Simulation summary

When LiBiSeI2 (P3m1) is calculated with r²SCAN+D4, the net magnetic moment μ is 0.00 μB/atom.